Computed values

PBEsol gives N substituting for O (1-fold site) in RbInMo2O8 (P-3m1) (1 in 24) a net spin moment of the cell of 1 μB and a largest spin moment on one atom of 0.532 μB. HSE06 gives a (010) slab of CsAsH2 (Cm, monoclinic) (11.9 Å thick film) an electron affinity of 1.4 eV. OFR2 predicts that Rh substituting for Ir (next to 6 Al, 4 Ir, 2 Ru and 2 Ti) in Ti2Ru3Ir3Al4 (Imm2) (1 in 6) (remark: doubtful: it includes the strain energy of another functional's geometry) has a substitution energy of -0.1 eV. HSE06 predicts that iridium at the cobalt position in FeCoSi (Pnma, orthorhombic) (with 12.5% iridium) has a density of states within about 0.4 eV of the Fermi level of 0.221 states/eV per atom, a spin polarisation near the Fermi level of -2.02 %, a net spin moment of the cell of 31.95 μB and a largest spin moment on one atom of 3.156 μB. r²SCAN+rVV10 gives the (001) surface of YScSb2 (Pmmn) (8.4 Å film) a calculated band gap of 0.0 eV. HSE06 gives Ba3Au8Sn3 (P-1, triclinic) a density of states within about 0.4 eV of the Fermi level of 0.352 states/eV per atom. r2SCAN predicts that a neutral Al vacancy (next to 4 As) in GaAl3PAs3 (P3m1) (32-atom cell) (remark: doubtful: the moment doesn't fit the electron count, so bands are partly filled on this k-mesh) has a net spin moment of the cell of 1.111 μB and a largest spin moment on one atom of 0.273 μB. HSE06 gives Na2SnF6 (P-31m, trigonal) a calculated widest gap near the Fermi level of 7.724 eV and a calculated gap between filled and empty levels of 7.724 eV. PET-OMat-S (machine-learned potential) predicts that Ti2TaMn3 (P4/mmm, tetragonal) has a bulk modulus of 178 GPa. r2SCAN predicts that the (11-20) surface of Ru2CoNi2Al3 (R3m) (10.2 Å film) has a density of states within about 0.2 eV of the Fermi level of 0.537 states/eV per atom, a spin polarisation near the Fermi level of -30.85 % and a largest spin moment on one atom of 2.225 μB. r2SCAN gives Pb2CdS3 (Immm, orthorhombic) (remark: doubtful) a mean electron effective mass of 0.21 electron masses. r2SCAN predicts that PdAuNiSn2 (P3m1, trigonal) has a volume of 18 Å³ per atom. LDA gives a neutral vacant aluminum site (site 1 of 3) in MoRu4Al3 (P4/mmm, tetragonal) (32-atom simulation cell) a density of states within about 0.4 eV of the Fermi level of 0.594 states/eV per atom. TASK gives MgLi2SiSe4 (I-42m, tetragonal) a mean electron effective mass of 0.61 electron masses. PBEsol predicts that a (010) slab of PtPdSi2 (P21/m, monoclinic) (5.3 Å thick film) has a density of states within about 0.2 eV of the Fermi level of 0.408 states/eV per atom. r2SCAN predicts that the (110) surface of Zn2SnO4 (Cmmm) (9.6 Å film) has an electron affinity of 4.6 eV. Experimentally, Zn2SnO4 (Fd-3m) has an electron affinity of 4.1 eV. PBEsol+SOC predicts that Ba2UMnS2O4 (I4/mmm, tetragonal) has a calculated band gap of 0.5 eV. BEEF-vdW gives Hg substituting for Ag in Pd5AgP (P4/mmm) (1 in 4) a density of states within about 0.4 eV of the Fermi level of 0.499 states/eV per atom. r²SCAN+rVV10 predicts that a (10-11) slab of Ca4Au2Ge (R-3m, rhombohedral) (8.6 Å thick film) has a work function of 2.7 eV. PBEsol predicts that neutral interstitial copper in GaN (P42/mnm, tetragonal) (32-atom simulation cell, Ga-rich chemical potentials) has a formation energy of 4.4 eV. HSE06 predicts that Fr4RbBr5 (Immm, orthorhombic) has a formation energy of -1.9 eV per atom. r2SCAN predicts that a (001) slab of YPdGe2 (Cmcm, orthorhombic) (8.5 Å thick film) has a surface energy of 0.9 J/m². OFR2 gives SrRh2B2 (Fddd, orthorhombic) a density of states within about 0.4 eV of the Fermi level of 0.240 states/eV per atom. TM predicts that indium at the magnesium position in MgRhSb (F-43m, cubic) (1-in-8 replacement) has a density of states within about 0.4 eV of the Fermi level of 0.569 states/eV per atom.